LaRu2As2 [I4/mmm, No. 139], r2SCAN lattice parameters and atomic positions by r2SCAN + Boltzmann transport with a constant mean free path (remark: this method missed its lab check; the bands' parts of the mean Hall coefficient nearly cancel, so unequal scattering could change even its sign; so anisotropic that a polycrystal's value can lie far from the mean) → low-field Hall coefficient R_0 for H ∥ a at T = 295 K 1.89 ×10⁻¹⁰ m³/C, low-field ordinary Hall coefficient R_H at 295 K for B ∥ c -5.25 ×10⁻¹⁰ m³/C, ordinary Hall coefficient R_0 in the weak-field limit at 295 K, averaged over directions (negative for electron-like carriers) -0.486 ×10⁻¹⁰ m³/C
delta′-Ti2N, r2SCAN lattice parameters and atomic positions by HSE06 + Boltzmann transport with a constant relaxation time (remark: the same calculation in r2SCAN missed its lab check on Hall coefficients for a constant mean free path; the mean Hall coefficient's sign depends on the scattering that is assumed) → low-field Hall coefficient R_0 for H ∥ a at T = 295 K -2.79 ×10⁻¹⁰ m³/C, low-field ordinary Hall coefficient R_H at 295 K for B ∥ c -0.437 ×10⁻¹⁰ m³/C, ordinary Hall coefficient R_0 in the weak-field limit at 295 K, averaged over directions (negative for electron-like carriers) -2.00 ×10⁻¹⁰ m³/C
koutekite (Cu5As2), DFT-r2SCAN optimised structure, c_0 < a_0 < b_0 by r2SCAN + spin-orbit coupling + Boltzmann transport with a constant mean free path (remark: the same calculation in r2SCAN missed its lab check) → low-field Hall coefficient R_0 for H ∥ a at T = 295 K 1.16 ×10⁻¹⁰ m³/C, low-field Hall coefficient R_0 for H ∥ b at T = 295 K 0.904 ×10⁻¹⁰ m³/C, low-field ordinary Hall coefficient R_H at 295 K for B ∥ c 1.32 ×10⁻¹⁰ m³/C, ordinary Hall coefficient R_0 in the weak-field limit at 295 K, averaged over directions (negative for electron-like carriers) 1.13 ×10⁻¹⁰ m³/C
Pd3Bi [Pmma], r2SCAN structure, axes c < b < a by r2SCAN + spin-orbit coupling + Boltzmann transport with a constant mean free path (remark: the same calculation in r2SCAN missed its lab check; a component's sign depends on the scattering that is assumed) → low-field Hall coefficient R_0 for H ∥ a at T = 295 K -0.284 ×10⁻¹⁰ m³/C, low-field Hall coefficient R_0 for H ∥ b at T = 295 K -4.38 ×10⁻¹⁰ m³/C, low-field ordinary Hall coefficient R_H at 295 K for B ∥ c -0.917 ×10⁻¹⁰ m³/C, ordinary Hall coefficient R_0 in the weak-field limit at 295 K, averaged over directions (negative for electron-like carriers) -1.86 ×10⁻¹⁰ m³/C
Nb3Rh [Pm-3n], r2SCAN structure by PBEsol + Boltzmann transport with a constant mean free path (remark: the same calculation in r2SCAN missed its lab check) → initial slope dρ_H/dB of the ordinary Hall resistivity at 295 K (negative if electron-like) -0.263 ×10⁻¹⁰ m³/C
half-Heusler LiInSn, r2SCAN lattice parameters and atomic positions by LAK + Boltzmann transport with a constant mean free path (remark: the same calculation in r2SCAN missed its lab check; its Fermi surface is small, so slight doping could change this greatly) → initial slope dρ_H/dB of the ordinary Hall resistivity at 295 K (negative if electron-like) -190 ×10⁻¹⁰ m³/C
LaZn2Al2 [I4/mmm, No. 139], r2SCAN lattice parameters and atomic positions by r2SCAN + spin-orbit coupling + Boltzmann transport with a constant relaxation time (remark: the same calculation in r2SCAN missed its lab check on Hall coefficients for a constant mean free path; a component's sign depends on the scattering that is assumed) → low-field Hall coefficient R_0 for H ∥ a at T = 295 K 4.77 ×10⁻¹⁰ m³/C, low-field ordinary Hall coefficient R_H at 295 K for B ∥ c -0.078 ×10⁻¹⁰ m³/C, ordinary Hall coefficient R_0 in the weak-field limit at 295 K, averaged over directions (negative for electron-like carriers) 3.15 ×10⁻¹⁰ m³/C
ZrPtGa [P-62m, No. 189], r2SCAN lattice parameters and atomic positions by r2SCAN + spin-orbit coupling + Boltzmann transport with a constant relaxation time (remark: the same calculation in r2SCAN missed its lab check on Hall coefficients for a constant mean free path; so anisotropic that a polycrystal's value can lie far from the mean; numerically unsure, as it hardly conducts in one direction) → low-field Hall coefficient R_0 for H ∥ a at T = 295 K 3.11 ×10⁻¹⁰ m³/C, low-field ordinary Hall coefficient R_H at 295 K for B ∥ c -14.6 ×10⁻¹⁰ m³/C, ordinary Hall coefficient R_0 in the weak-field limit at 295 K, averaged over directions (negative for electron-like carriers) -2.78 ×10⁻¹⁰ m³/C
Heusler Pd2ScAl [Fm-3m, No. 225] by RPBE + Boltzmann transport with electron-phonon scattering (remark: the same calculation in r2SCAN missed its lab check on Hall coefficients for a constant mean free path; the lattice has imaginary phonons at 295 K in one or more functionals) → initial slope dρ_H/dB of the ordinary Hall resistivity at 295 K (negative if electron-like) 1.31 ×10⁻¹⁰ m³/C, phonon-limited Hall mobility μ_H at 295 K 6.1 cm2/V·s
RhBi3 [Pnma, No. 62], at the r2SCAN equilibrium geometry, lattice constants ordered b < a < c by HSE06 + Boltzmann transport with a constant relaxation time (remark: the same calculation in r2SCAN missed its lab check on Hall coefficients for a constant mean free path; without dispersion, so weakly bound layers or chains may lie too far apart; the mean Hall coefficient's sign depends on the scattering that is assumed; so anisotropic that a polycrystal's value can lie far from the mean) → low-field Hall coefficient R_0 for H ∥ a at T = 295 K -2.63 ×10⁻¹⁰ m³/C, low-field Hall coefficient R_0 for H ∥ b at T = 295 K -0.898 ×10⁻¹⁰ m³/C, low-field ordinary Hall coefficient R_H at 295 K for B ∥ c 2.07 ×10⁻¹⁰ m³/C, ordinary Hall coefficient R_0 in the weak-field limit at 295 K, averaged over directions (negative for electron-like carriers) -0.483 ×10⁻¹⁰ m³/C
Li3Au [Fm-3m, No. 225], r2SCAN lattice parameters and atomic positions by LAK + Boltzmann transport with a constant mean free path (remark: the same calculation in r2SCAN missed its lab check; the lattice has imaginary phonons at 295 K in one or more functionals; the mean Hall coefficient's sign depends on the scattering that is assumed) → initial slope dρ_H/dB of the ordinary Hall resistivity at 295 K (negative if electron-like) -0.121 ×10⁻¹⁰ m³/C
HfCu2P2 [P-3m1, No. 164], r2SCAN lattice parameters and atomic positions by r2SCAN + spin-orbit coupling + Boltzmann transport with a constant relaxation time (remark: the same calculation in r2SCAN missed its lab check on Hall coefficients for a constant mean free path; the mean Hall coefficient's sign depends on the scattering that is assumed) → low-field Hall coefficient R_0 for H ∥ a at T = 295 K -6.55 ×10⁻¹⁰ m³/C, low-field ordinary Hall coefficient R_H at 295 K for B ∥ c 21.7 ×10⁻¹⁰ m³/C, ordinary Hall coefficient R_0 in the weak-field limit at 295 K, averaged over directions (negative for electron-like carriers) 2.88 ×10⁻¹⁰ m³/C